Compound & Symmetry & Theory & Formation enthalpy [eV per atom] \\
\hline
LiZn6Mo16TcO56 & P1 & r2SCAN & -2.0 \\
Cu$_{6}$Mg$_{4}$Ba$_{2}$Si$_{3}$ & R$\bar{3}$m, No. 166 & r2SCAN & -0.2 \\